## RbLiTcBr6 (P-31c)
HSE06 results
calculated band gap: 2.87 eV